LiNbO₂ (space group No. 194), In(Li) center, 1 in 8 by r2SCAN0 => calculated width of the largest electronic gap close to EF 2.571 eV, calculated HOMO-LUMO gap 2.571 eV
GeSbTe₃, P(Sb) center in a sheet, 1 in 8 by r2SCAN+SOC => D(E) averaged from about 0.4 eV below to about 0.4 eV above EF 0.466 states/eV per atom